Formula, System, Method, Remark, Result
α-quartz silicon dioxide, "F_O-B_Si complex, charge 0, C1 symmetry, local vibrational mode: the highest of 5, mainly a stretch of O-B", PBEsol at r2SCAN's lattice, "its lab check passed, but had no case like this", harmonic frequency ω 1340 cm^-1
unsupported 6-cation-layer (100) slab cleaved from ferroelectric o-ZrO₂ (Pca21), "polar axis c, 1×2 cell, bare, doped with 2 N for O and 1 O vacancy per 51 Å² cell, dopants in the middle layers", one-shot HSE06 on r2SCAN+rVV10 orbitals and geometries, not checked against measurements; the doped film is only metastable, "N solution energy E_sol (NH₃ as source, H₂O as by-product) 3.030 eV per N"
IrO₂(110) at zero adsorbate coverage, "etch step ClF3(g) → ClF (near the surface, with no covalent bond to it) + 2 F (each on 1 Ir) (ClF3 breaking its Cl-F bond), lateral cell area of 1.20 nm²", RPBE//r2SCAN+rVV10, not checked against measurements; a structure isn't fully relaxed; its electronic state is in doubt, product energy with respect to the separated reactants -4.11 eV
non-crystalline InGaZnO₄ formed by cooling at 3 kelvin per picosecond, "O atom (bonded to 2 In and 2 Zn; 2.96 Å from the defect) at interstitial H (charge +1; as a hydroxyl; nearest metals Zn at 2.4 Å, In at 2.6 Å, In at 2.7 Å, In at 2.8 Å and In at 2.8 Å)", r²SCAN, such values missed their lab check; a learned potential made the glass, C_Q (e²qQ/h) of ¹⁷O -2.68 MHz; quadrupolar asymmetry parameter ηQ 0.26
gas-phase reaction InMe2Br → InMe2 + Br, -, PBE0-D3(BJ), not checked against measurements, bond dissociation enthalpy (BDE) at 298 K 366.6 kJ mol⁻¹; reaction entropy at a temperature of 298 K and a pressure of 1 bar 135 J/(mol K)
reaction CO* → C* + O* on Si-terminated hexagonal MoSi2(10-11), -, harmonic transition-state theory on optB88-vdW//rev-vdW-DF2, the same calculation in rev-vdW-DF2 missed its lab check on barriers, "log10 of the forward rate constant in s⁻¹ at 200 °C 0.9; log10 of the forward rate constant in s⁻¹ at 300 °C 2.8; log10 of the forward rate constant in s⁻¹ at 400 °C 4.1; log10(k_rev/s⁻¹) at 300 °C, per site at unit coverages -3.4; log10 of the reactive sticking coefficient at 300 °C -1.9"
wurtzite Al₀.₈₆Sc₀.₁₄N(0001) film sandwiched between two Mo(111) electrodes under short-circuit boundary conditions, "8 cation planes thick, ordered alloy with zigzag chains of the rarer cation, bcc Mo strained to fit the film, abrupt single-domain model, planes counted from the interface that the polarization points away from", r2SCAN+rVV10, not checked against measurements; the electrode is strained by up to 5.8%, out-of-plane polar shift between the cation and anion sublattices at cation layer 1 0.55 Å; out-of-plane polar shift between the cation and anion sublattices at cation layer 2 0.55 Å; out-of-plane polar shift between the cation and anion sublattices at cation layer 3 0.56 Å; out-of-plane polar shift between the cation and anion sublattices at cation layer 4 0.55 Å; out-of-plane polar shift between the cation and anion sublattices at cation layer 5 0.55 Å; out-of-plane polar shift between the cation and anion sublattices at cation layer 6 0.57 Å
"Ta-doped SnO₂ (P42/mnm, 3.12% of Sn sites substituted, 8.6×10²⁰ cm⁻³)", "neutral dopants in a periodic supercell, undoped r2SCAN lattice parameters, without SOC", r²SCAN, not checked against measurements; the Fermi level is uncertain, EF − EC 1.076 eV
SiH₄ adsorbed on Cl-terminated Ge(100)-(2×1) with one Cl per dimer atom, "coverage 0.78 × 10¹⁴ cm⁻², molecular state", RPBE-D3//r2SCAN+rVV10, not checked against measurements, binding energy to the surface (negative if bound) -0.13 eV
"initially bare Al(110), after adsorbing 1.1 N per nm²", 0.90 nm² cell, r2SCAN+rVV10, from a provisional projection, "mean ICOHP per N-Al bond, added N with 4 Al neighbors -4.87 eV; mean ICOBI per N–Al bond, added N with 4 Al neighbours 0.56"
wurtzite AlN with Ca on 12.5% of the cation sites and Hf on 12.5% of the cation sites, "stress-free, one quasi-random Al36Ca6Hf6N48 cell, uniform polarization reversal through the layered hexagonal structure", r²SCAN, not checked against measurements, "polarisation switching barrier 176.6 meV per formula unit; energy of the polarization-reversed state with respect to the starting state, for a fixed dopant arrangement -9.4 meV per formula unit; switched charge density along c divided by two (Ps) 116.3 μC cm⁻²"
single Ru_Sc defect 2.6 Å beneath the Sc-terminated ScSi(010) surface, axes c < a < b, rev-vdW-DF2, "this method missed its lab check on pure metals; reference state: run without spin, though it may be magnetic", energy change on moving the impurity to this site from an equivalent site 4.8 Å below the surface 0.23 eV
amorphous Ga-Zn oxide (Ga:Zn = 5:1), "Ga atom (bonded to 5 O; 2.15 Å from the defect) at an O vacancy (charge 0; the missing O was bonded to 3 Ga; nearest metals Ga at 1.4 Å, Ga at 1.5 Å, Ga at 2.1 Å, Ga at 3.2 Å and Ga at 3.3 Å)", r²SCAN, not checked against measurements; a learned potential made the glass; with the core hole its sign may differ, initial-state Ga 1s core-level binding energy shift relative to the Ga average in the defect-free film 0.44 eV; initial-state Ga 1s core-level binding energy shift relative to the same atom in the defect-free structure 0.60 eV
unsupported 8-cation-layer (101) slab cleaved from ferroelectric o-HfO₂ (Pca21), "polar along c, each face carrying 3 H₂O per 36 Å² cell, with 1 H⁺ fewer on the positive face and 1 more on the negative face", r2SCAN+rVV10, not checked against measurements, surface stress component parallel to the 5.01 Å lattice vector (positive = tensile) -0.51 N/m; surface stress component perpendicular to the 5.01 Å axis (positive in tension) 0.40 N/m; absolute in-plane shear surface stress parallel to the 5.01 Å cell edge 0.56 N/m
product complex of the gas-phase ligand exchange Ir(acac)(cod) + Si2H6 → IrH(cod) + CH3C(O)CHC(CH3)OSiH2SiH3, "singlet; acac: acetylacetonate, cod: 1,5-cyclooctadiene", ωB97X-D3(BJ), -, "molar entropy at 298 K and 1 bar referenced to the isolated reactants -190.1 J/(mol K); Ir···Si separation in the shorter of the additional bonds joining the reactants 2.32 Å; Mayer BO (Ir-Si, shorter additional reactant–reactant bond) 0.86; r(Ir-Si) for the longer additional inter-reactant bond 2.41 Å; Mayer bond order of the longer additional Ir-Si bond between the two reactants 0.72; additional inter-reactant C–Si bond distance 2.84 Å"
Co/Si-terminated CoSi(100) with adsorbed PO, -, optB88-vdW//rev-vdW-DF2, the same calculation in rev-vdW-DF2 missed its lab check, formation energy w.r.t. H₂O(g) + PH₃(g) + H₂(g) -1.20 eV